Calculated properties

With r²SCAN, we obtain for V_O–N complex near the a-Al2O3/a-In3GaZn2O8 interface (2.6 Å into the amorphous In3GaZn2O8 from interface 1) (remark: one site in one model; shallow levels aren't counted; the defect moves or rebonds away from this site; includes a wider rearrangement of the stack; a more oxidized form may be more stable) a stable charge with the Fermi level at the VBM of amorphous In3GaZn2O8 of 5 e. With RPBE//rev-vdW-DF2, we obtain for the reaction MoCl4* + H* → MoCl3* + HCl* on Si-terminated Mo5Si3(110) (remark: this method puts whole depositions too far uphill; a bond is so stretched that an adsorbate may be little more than its pieces) a reaction energy (each species adsorbed separately) of 0.26 eV. With HSE06, we obtain for a nearest-neighbor Cu_i–Mg_Al pair in sapphire (aluminum oxide) (charge +1, spin 1/2, about C1 symmetry, nucleus: Al with 6 O at 1.82 to 1.98 Å and 1 Cu at 2.26 Å, 2.26 Å from the atom with the most spin) a quadrupole coupling eQVzz/h of ²⁷Al of -1.84 MHz, a field-gradient asymmetry η of 0.08, a net spin on the atom (in its Voronoi cell) of -0.003 electrons, a net s spin on the atom (in its PAW sphere) of -0.001 electrons, a net p spin on the atom (in its PAW sphere) of -0.001 electrons and a net d spin on the atom (in its PAW sphere) of -0.001 electrons. With r²SCAN, we obtain for B on Si's site next to a vacancy of Si in zinc-blende SiGe (F-43m) (an ordered alloy, net spin 1 μB at charge -2 and 0 μB at charge -3) (remark: the spin is unsure; the same atoms are lower as another defect; the pair isn't bound at some charges; one charge would lose its carrier to a band; such barriers missed their lab check, and real ones can be far lower) a classical capture barrier from the configuration-coordinate curves (electron capture at charge -2) of 0.07 eV and a Marcus capture barrier (electron capture at charge -2) of 0.07 eV. With DD-PBE0 on r2SCAN+rVV10 geometries, we obtain for indium- and phosphorus-doped TiO2 anatase (1 In and 1 P in place of titanium in 16 formula units) (lowest arrangement found, stress-free, space group Pm) (remark: not checked against measurements) a calculated band gap of 3.60 eV. Calculations on interstitial H in the subsurface of Al/Ru-terminated RuAl(110) (1.3 H atoms/nm², most stable site 2.15 to 4.3 Å deep) with rev-vdW-DF2 yield a largest displacement of a host atom of 0.12 Å and a strain energy of the host lattice of 0.20 eV. Calculations on interstitial Cl in amorphous In-Zn oxide (In:Zn = 2:1) (at a site where it rests at charge -1 as a chloride ion, with Cl bonded to Zn at 2.51 Å, In at 2.63 Å, In at 2.71 Å, Fermi level at the conduction band minimum, against ½Cl2) with HSE06 (relaxed in HSE06) (remark: a learned potential made the glass; not checked against measurements; one site in one model; the glass itself moved as HSE06 relaxed it) yield a formation energy (charge -1) of -0.35 eV. Calculations on an O atom (bonded to 1 In and 3 Ga; 2.77 Å from the defect) at interstitial H (charge -1; as H on metal; nearest metals Ga at 1.6 Å, In at 2.1 Å, Ga at 2.8 Å, Ga at 2.8 Å and Ga at 2.8 Å) in amorphous ternary oxide containing indium and gallium in a mole ratio of 1 to 2 with r²SCAN (remark: such values missed their lab check; a learned potential made the glass; usually not the lowest form at this charge) yield a quadrupole coupling C_Q of ¹⁷O of -2.03 MHz and a field-gradient asymmetry η of 0.67. Calculations on indium phosphide (P63mc, No. 186) (wurtzite structure, in tension along [2-1-10], other stresses relaxed) with r²SCAN yield a strain energy (at 15% tensile strain) of 125.1 meV/atom, a strain energy (at 17.5% tensile strain) of 160.7 meV/atom, a strain energy (at 20% tensile strain) of 197.8 meV/atom, a strain energy (at 22.5% tensile strain) of 235.7 meV/atom, a strain energy (at 25% tensile strain) of 273.6 meV/atom and a strain energy (at 27.5% tensile strain) of 310.9 meV/atom. With PBEsol on HSE06 geometries, we obtain for a nearest-neighbor Ta_Zr–La_Zr pair in monoclinic zirconium dioxide (charge +1, spin 1/2, about C1 symmetry) (remark: a lower, rearranged state exists) a net spin on all the La atoms of 0.02 electrons, a net spin on all the O atoms of 1.00 electrons, a net spin on all the Ta atoms of -0.01 electrons and a net spin on all the Zr atoms of -0.01 electrons. With r²SCAN, we obtain for an O atom (bonded to 1 In and 2 Zn at 1.87 to 2.10 Å) in amorphous In-Ga-Zn oxide (In:Ga:Zn = 2:1:3) (defect-free, quenched sample 4) (remark: such values missed their lab check; a learned potential made the glass) a quadrupole coupling C_Q of ¹⁷O of 4.13 MHz and a field-gradient asymmetry η of 0.16. Calculations on Rh in place of one Si atom in the top plane of the Si-terminated MnP-type RhSi(011) surface (axes b < a < c) with rev-vdW-DF2 (remark: this method missed its lab check on pure metals) yield a substitution energy (Rh taken from solid Rh, Si returned to solid Si) of 2.49 eV and a segregation energy (from the like site 4.2 Å deep, negative if this site is favored) of -0.86 eV. With rev-vdW-DF2, we obtain for the CH3OH* → CH2OH* + H* step on ruthenium(0001) carrying 3.1 preadsorbed N,N'-dimethylacetamidinate (Me-amd) ligands per nm² (1.59 nm² cell, Me-amd: N,N'-dimethylacetamidinate) (remark: this method missed its lab check on clean surfaces' barriers; it binds differently on the clean surface; the clean surface's cell may differ in width) an energy of the transition state less that on the clean surface, both relative to the gas of 0.60 eV. Calculations on a ferroelectric Pca2_1 Hf0.5Zr0.5O2(001) film sandwiched between W(110) electrodes under short-circuit conditions (8 cation planes thick, ordered alloy, bcc W strained to fit the film, abrupt single-domain model, polarization counted from cubic fluorite, with Pt in place of the metal of the electrode's first plane at its top interface, polarized away from the top interface) with TASK on r2SCAN+rVV10 geometries (remark: not checked against measurements; an electrode reconstructed) yield a shift of the top interface's electron barrier from the unmodified interface's of 0.75 eV. With r2SCAN+rVV10, we obtain for the etch step (*O)3SiCl + HCl(g) → (*O)2SiCl2 + *OH (HCl breaking the Si-O back bond) on α-cristobalite SiO2(101) with a surface chlorine density of 4.9 nm⁻² (1.63 nm² cell) (remark: not checked against measurements) an adsorption energy before reaction (negative if bound) of -0.19 eV, a reaction energy (from the separated reactants to the product) of 0.79 eV and a reaction energy (from the separated reactants to the product, at the best site found) of 0.19 eV. Calculations on the gas-phase ligand exchange Mo((CH3)3CN)2Cl2 + Si2H6 → MoH((CH3)3CN)2Cl + SiH3SiH2Cl with PBE0-D3(BJ)//ωB97X-D3(BJ) (remark: not checked against measurements) yield an activation enthalpy at 298 K (from separated reactants, singlet path) of 70.0 kJ/mol. Calculations on cyclo[CH2CH2CH2CH2CH2CH2CHCH] adsorbed on Al/Cu-terminated θ-CuAl2(101) with detailed balance with unit sticking on rev-vdW-DF2 (remark: this method missed its lab check on binding energies) yield a log10 of the desorption rate constant in s⁻¹ (200 °C) of 10.1, a log10 of the desorption rate constant in s⁻¹ (300 °C) of 11.3 and a log10 of the desorption rate constant in s⁻¹ (400 °C) of 12.0. With CCSD(T)//ωB97X-D3(BJ), we obtain for the gas-phase dissociative ionization e⁻ + YCl2(NEtMe) → YCl2⁺ + NEtMe + 2 e⁻ (remark: not checked against measurements) a thermochemical threshold energy at 0 K of 10.53 eV. Calculations on c-[C(O)CHCH2CHCHCHCHCH]* + O* → c-[C(O)CCH2CHCHCHCHCH]* + OH* on Rh(100) with harmonic transition-state theory on r2SCAN+rVV10//rev-vdW-DF2 (remark: the same calculation in rev-vdW-DF2 missed its lab check on barriers) yield a log10 of the forward rate constant in s⁻¹ (200 °C, per site at unit coverages) of 2.1, a log10 of the forward rate constant in s⁻¹ (300 °C, per site at unit coverages) of 3.9, a log10 of the forward rate constant in s⁻¹ (400 °C, per site at unit coverages) of 5.2 and a log10 of the backward rate constant in s⁻¹ (300 °C, per site at unit coverages) of 7.9. Calculations on ZnTe (F-43m) with As on 6.25% of the Te sites (1.1×10²¹ cm⁻³) (periodic array of neutral dopants, at the undoped r2SCAN+rVV10 lattice, no spin-orbit coupling) with TASK on r2SCAN geometries (remark: not checked against measurements) yield a shift of the valence band edge on doping (aligned at the host's cores) of 0.130 eV, a spectral weight kept by the valence band edge of 96 %, a share of the valence band edge on As of 7.0 %, a shift of the conduction band edge on doping (aligned at the host's cores) of 0.039 eV, a spectral weight kept by the conduction band edge of 99 % and a share of the conduction band edge on As of 3.4 %. Calculations on the reaction NiCl2(g) + SiH(CH3)3(g) → Ni(s) + SiCl(CH3)3(g) + HCl(g) with ωB97M-V with measured sublimation enthalpies (remark: this method missed its lab check) yield a reaction enthalpy at 298 K of -2.31 eV. Calculations on an ordered monolayer of the carboxylic acid C19H38O2 (R-COOH → RCOO* + ½ H2, R = octadecyl) on pristine NiAl(110) with BEEF-vdW on rev-vdW-DF2 geometries (remark: not checked against measurements; a small difference, which magnifies errors) yield a reaction energy per added molecule (on going from 3.46 to 4.33 per nm², negative if favourable) of -2.4 eV. Calculations on O2 on the bare GaSb(110) surface (coverage 0.63 per nm², intact) with rev-vdW-DF2//r2SCAN+rVV10 (remark: the same calculation in r2SCAN+rVV10 missed its lab check; a bond of the surface opens) yield an adsorption energy (negative if bound) of -1.64 eV. Calculations on a surface Pt atom (bonded to 9 Pt, and to N and Ti of the adsorbate; 0.2 Å above the adsorbate-free surface's top heavy atom; one of 2 alike) beside the adsorbed product of the step Ti(NMe2)4 → Ti(NMe2)3* + NMe2* on bare Pt(111) (coverage 0.94 per nm²) with r2SCAN ΔSCF on r2SCAN+rVV10 geometries (remark: its lab check passed, but had no case like this; the program warned about the relaxation's electronic state; the product may have lower forms) yield a core-level Pt 4f7/2 binding energy (from the Fermi level, calibrated to one measured line) of 71.43 eV, a core-level Pt 4f7/2 binding-energy shift (relative to the substrate's own line) of 0.37 eV, an initial-state part of the Pt 4f7/2 shift (relative to the substrate's own line) of 0.25 eV and a final-state (screening) part of the Pt 4f7/2 shift (relative to the substrate's own line) of 0.12 eV. Calculations on Ba on Ga's site in β-Ga2O3 (C2/m) (tetrahedral Ga site, charge -1, no free-carrier scattering, 1e20 defects/cm³, averaged over directions) with PBEsol (partly with r2SCAN force constants) + T-matrix and Boltzmann transport (remark: the same calculation in r2SCAN missed its lab check on dopants that give free carriers; the defect's scattering is probably a little low) yield a lattice thermal conductivity at 200 K of 13.8 W/(m K), a lattice thermal conductivity at 400 K of 8.09 W/(m K) and a lattice thermal conductivity at 600 K of 5.87 W/(m K). With PBEsol on HSE06 geometries, we obtain for a nearest-neighbor Y_Hf–Ta_Hf pair in o-hafnia (Pca21, No. 29) (charge +1, spin 1/2, about C1 symmetry, nucleus: Hf with 7 O at 2.03 to 2.28 Å, 4.53 Å from the atom with the most spin) (remark: the electron may be partly the host's own; the isotropic part lacks core polarization) an isotropic ¹⁷⁷Hf hyperfine coupling a of 0.71 MHz and an axial ¹⁷⁷Hf hyperfine coupling b (A∥ = a + 2b) of 2.00 MHz. Calculations on an interfacial O vacancy in the GeO2/Ge(001) model 2 (1.5 Å into the Ge from interface 1, total charge 0, reaction: Ge-Ge + H2O → Ge-OH + H-Ge) with r2SCAN + harmonic transition-state theory (remark: one path at one site in one model; only H's modes are counted; no tunnelling; not checked against measurements) yield a kinetic isotope effect on the forward rate, hydrogen over deuterium (at 125 °C) of 5.6 and a kinetic isotope effect on the forward rate, hydrogen over deuterium (at 400 °C) of 2.9. With transition-state theory on HSE06//r2SCAN+rVV10 with r2SCAN+rVV10's prefactor, we obtain for a lone Ag adatom on bare wurtzite ZnO(10-10) (remark: the same calculation in r2SCAN+rVV10 missed its lab check on barriers; only a scale, as the barrier is under 3 kT) a rate per path of hopping in the easiest direction (250 °C) of 6.1e+10 s⁻¹ and a rate per path of hopping in the easiest direction (400 °C) of 1.1e+11 s⁻¹. Calculations on the etch reaction CdF2(s) + TMEDA(g) → CdF2(TMEDA)(g) (TMEDA = tetramethylethylenediamine) of periodic bulk crystal of CdF2 (Fm-3m) with ωB97M-V//r2SCAN+rVV10 (remark: only r2SCAN+rVV10 has a lab check's verdict) yield an overall reaction energy per atom removed of 1.58 eV. Calculations on FeRu2(CO)12 as a crystalline solid (molecular crystal, space group Aea2, 4 formula units per primitive cell) with r2SCAN+rVV10//rev-vdW-DF2 (remark: the same calculation in rev-vdW-DF2 missed its lab check on differences between like compounds; melting and decomposition are ignored; a very soft mode may overstate the entropy and pressure) yield a log10 of the vapor pressure in Pa (0 °C) of -3.6, a log10 of the vapor pressure in Pa (25 °C) of -1.7, a log10 of the vapor pressure in Pa (50 °C) of -0.1, a log10 of the vapor pressure in Pa (100 °C) of 2.4 and a sublimation temperature at a vapor pressure of 1 Torr of 367 K. With r2SCAN+rVV10, we obtain for a surface Ti atom (bonded to 5 O, and to N of the adsorbate; 0.9 Å below the adsorbate-free surface's top heavy atom) beside reacted Hf(NMe2)4 (split into C6H18HfN3 (on O and Ti) and C2H6N (on Ti)) on clean rutile TiO2(110) surface (coverage 0.87 per nm²) (remark: other products may be lower) a shortest bond length Ti-O of 1.94 Å, a longest bond length Ti-O of 2.40 Å and a bond length Ti-N (to the adsorbate) of 1.88 Å. Calculations on 12.5 cat% Y-doped polar orthorhombic HfO2 (Pca21) with charge-compensating vacancies on 3.12% of the oxygen sites and dopants sequentially filling neighboring cation layers perpendicular to the c axis (stress-free, Hf28Y4O62 cell, uniform polarization reversal with oxygen crossing the cation planes, through Pbcm) with LDA (remark: not checked against measurements; a more distorted form of the stress-free polar phase is lower; includes an atom's hop to another site) yield a switching barrier of 168.6 meV per formula unit, an energy of the reversed state relative to the start, with the dopants left in place of 18.5 meV per formula unit and a spontaneous polarization (half the charge switched along c) of 71.7 μC/cm².